Simulation summary

Q: What does r²SCAN give for dicalcium silicide (space group #225)?
A: The volume is 30.6 Å³/atom.

Q: What does r²SCAN give for KB2O3F (space group #150)?
A: The volume is 11.5 Å³/atom.

Task: estimate the r²SCAN result for LiAlSiS4 (space group #7).
Answer: volume 21.2 Å³/atom

Q: What does r²SCAN give for Ir3CuSn4 (space group #121)?
A: The volume is 25.5 Å³/atom.